Task: estimate the r²SCAN+rVV10 result for monoclinic La6OsCl11 (C2/m).
Answer: shortest La–Os bond length 2.59 angstrom and shortest La–Cl bond length 2.88 angstrom

Task: estimate the r2SCAN meta-GGA result for orthorhombic CuAuZn2 (Pmmn).
Answer: abs(C_Q) for Au 33.5 MHz and highest zero-field quadrupole resonance frequency of the Au nuclei 16.7 MHz

Task: estimate the r²SCAN+SOC result for hexagonal K3As (P63/mmc) (remark: The undoped crystal's own electrons and holes change the coefficient by 10 μV/K or more up to 10¹⁹ per cm³ at 600 K and up to 10²⁰ at 900 K, and the second set's often at heavier doping and lower temperature too. Those values, of which some even have their sign reversed, hang on the gap, and on giving electrons and holes the same relaxation time. r2SCAN usually makes a gap too narrow. HSE06 gives these bands a gap of 0.71 eV; The holes are so heavy that they may hop rather than move in bands, which the calculation assumes).
Answer: intrinsic carrier concentration at 300 K 1.5e+15 cm^-3

Task: estimate the r²SCAN+rVV10 with HSE06 band edges result for Mo replacing vanadium in orthorhombic V2O5 (Cmcm) (atomic chemical potentials pinned by the products of host decomposition) (remark: further charges may be stable).
Answer: formation energy at the VBM for charge state +1 -1.71 eV, formation energy at the VBM for charge state 0 1.14 eV and formation energy at the VBM for charge state -1 5.74 eV

Q: What does r2SCAN meta-GGA give for orthorhombic Zr2CoP (Amm2) (remark: With all its spins parallel, the crystal lies 15 meV per spin above this order in r2SCAN, which is far less than in the model. So its spins don't follow the model, and none of these values can be relied on)?
A: The Curie–Weiss θ is -62 K.

Task: estimate the r²SCAN+rVV10 shifted to the HSE06 gap result for monoclinic Cs8Br4Cl3 (C2/m).
Answer: n_∞ 1.83, clamped-ion dielectric permittivity ε(∞) 3.36, refractive index at 589 nm 1.41, Δn (long-wavelength limit) 0.035, birefringence Δn at 589 nm 0.033 and direct absorption edge (α = 1 μm⁻¹) 0.84 eV

Q: What does r²SCAN+SOC give for rhombohedral FeGa (R-3m)?
A: The MAE per unit volume is 0.12 MJ/m³, the E_MAE is 0.020 meV per magnetic atom, the magnetocrystalline anisotropy field μ₀H_A is 0.28 T, the magnetic hardness parameter κ is 0.37 and the theoretical limit of the magnetic energy product (BH)_max is 171 kJ/m³.

Task: estimate the r2SCAN meta-GGA result for trigonal CaInAlF6 (P312).
Answer: largest electro-optic tensor element r_ij 0.61 pm/V, maximum electro-optic figure of merit n³r 2.15 pm/V and highest n³r normalized by the relative permittivity in the field direction 0.22 pm/V

Q: What does r²SCAN+SOC give for hexagonal V2Rh3Pt3 (P-6m2)?
A: The orbital moment of Rh for c-axis magnetisation is 0.017 μ_B, the orbital moment of Pt for c-axis magnetisation is 0.031 μ_B, the m_L(Rh) with spins along the a direction is 0.011 μ_B and the m_L(Pt) with spins along the a direction is 0.031 μ_B.

Q: What does r2SCAN meta-GGA give for cubic V6NiAu (Pm-3) (remark: The state that began with all its spins parallel has moments of quite other sizes, and lies 15 meV per spin above this order in r2SCAN, which is far less than in the model. So its spins don't follow the model, and none of these values can be relied on)?
A: The Curie–Weiss θ is 46 K.

Task: estimate the r2SCAN meta-GGA result for triclinic AgRu2(P2O7)2 (P-1) (absolute temperature 300 K).
Answer: phonon thermal conductivity (κ_ph) 1.8 W/m·K, isotope-pure lattice thermal conductivity (LTC) 1.8 W/m·K, phonon thermal diffusivity D_ph 0.83 mm²/s and specific-heat-weighted anharmonic phonon linewidth in percent of frequency 5.0

Q: What does r2SCAN meta-GGA give for monoclinic Ag2HgSiSeS3 (Cm)?
A: The rms displacement of S along the a axis at 298 K is 0.139 angstrom, the RMS atomic displacement (S, b axis, 298 K) is 0.129 angstrom and the rms vibrational amplitude of sulfur in the c direction at 298 K is 0.131 angstrom.

Task: estimate the r²SCAN+SOC result for orthorhombic CrNiPd14 (Amm2).
Answer: orbital moment of Cr for c-axis magnetisation 0.037 μ_B, orbital moment of Ni for c-axis magnetisation 0.075 μ_B, orbital moment μ_L of Cr for b-axis magnetisation 0.047 μ_B and orbital moment μ_L of Ni for b-axis magnetisation 0.079 μ_B

Q: What does r²SCAN with HSE06 band edges give for O replacing N in rhombohedral Ba2NH (R-3m) (growth conditions giving the lowest defect formation energy) (remark: further charges may be stable)?
A: The defect formation energy at mid-gap is -0.63 eV.

Q: What does r²SCAN+SOC give for MnPt5Ge (P4/mmm)?
A: The MAE per unit volume is -2.05 MJ/m³ and the E_MAE is -1.4 meV per magnetic atom.

Task: estimate the r2SCAN meta-GGA result for triclinic RbZn2(HPO4)(PO4) (P-1) (absolute temperature 300 K).
Answer: κ_ph ∥ a 1.1 W/m·K, κ_ph ∥ b 1.1 W/m·K and phonon thermal conductivity parallel to c 1.0 W/m·K

Task: estimate the HSE06+SOC result for hole transport in tetragonal CuInSe2 (P-4m2).
Answer: Seebeck coefficient α for a doping density of 1e+18/cm³ at 900 K 120 μV/K, Seebeck coefficient α for a doping density of 1e+19/cm³ at 900 K 470 μV/K, Seebeck coefficient α for a doping density of 1e+20/cm³ at 900 K 294 μV/K and Seebeck coefficient α for a doping density of 1e+21/cm³ at 900 K 138 μV/K

Task: estimate the r2SCAN meta-GGA result for CaIrZnIn (Cmc21).
Answer: abs(C_Q) for Ir 126 MHz and highest zero-field quadrupole resonance frequency of the Ir nuclei 70.5 MHz

Task: estimate the r²SCAN with HSE06 band edges result for Fe replacing Nb in rhombohedral Ba4Nb2TeO12 (R3m) (3a site (0, 0, 0.29), most favorable growth conditions for the defect).
Answer: formation energy at the VBM for charge state 0 2.09 eV, formation energy at the VBM for charge state -1 3.56 eV, formation energy at the VBM for charge state -2 5.07 eV, formation energy at the VBM for charge state -3 8.58 eV and formation energy at the VBM for charge state -4 11.30 eV

Q: What does r²SCAN+SOC give for CsSnPS4 (Pnma)?
A: The intrinsic a-axis conductivity per unit relaxation time (σ_a/τ) at T = 900 K is 2.5e-06 ×10¹⁸ per Ω m s, the intrinsic b-axis conductivity per unit relaxation time (σ_b/τ) at T = 900 K is 1.2e-05 ×10¹⁸ per Ω m s and the intrinsic σ/τ along c at 900 K is 7.2e-05 ×10¹⁸ per Ω m s.

Q: What does r2SCAN meta-GGA give for tetragonal LaOs4B4 (P42/n)?
A: The abs(C_Q) for Os is 338 MHz, the highest zero-field quadrupole resonance frequency of the Os nuclei is 189 MHz and the B-site field-gradient asymmetry parameter is 0.50.

Q: What does r²SCAN with HSE06 band edges give for the F self-interstitial in monoclinic SrTaF7 (P21/m)?
A: The N_unpaired (q = +1) is 0.00.

Q: What does r2SCAN meta-GGA give for amorphous Fe59P21Si20 (remark: a learned potential made the glass)?
A: The E is 151.499 GPa.

Task: estimate the HSE06+SOC result for n-type conduction in cubic PdCu3N (Pm-3m).
Answer: Seebeck coefficient α for a doping density of 1e+18/cm³ at 300 K 31 μV/K, Seebeck coefficient α for a doping density of 1e+19/cm³ at 300 K 25 μV/K, Seebeck coefficient α for a doping density of 1e+20/cm³ at 300 K -49 μV/K and Seebeck coefficient α for a doping density of 1e+21/cm³ at 300 K -28 μV/K